Simulation summary

r2SCAN+D3(BJ) predicts that a neutral interstitial H atom in Li2Ca (space group Fd-3m) (24-atom simulation cell) has a density of states within about 0.4 eV of the Fermi level of 0.637 states/eV per atom.
r2SCAN meta-GGA gives Fe3NiAs2 (space group Pmn21) a density of states within about 0.4 eV of the Fermi level of 0.712 states/eV per atom, a spin polarisation near the Fermi level of -31.67 % and a largest spin moment on one atom of 2.600 μB.
r2SCAN meta-GGA gives Cr6Cu2CN (space group Fm-3m) (remark: doubtful: the average over energy may be far from the value at the Fermi level itself, and can even change the other way) a density of states within about 0.4 eV of the Fermi level of 1.156 states/eV per atom.
DFT (PBEsol) gives Zn substituting for Si in A15 V3Si (x_Zn = 25%) (remark: doubtful) a density of states within about 0.4 eV of the Fermi level of 1.248 states/eV per atom.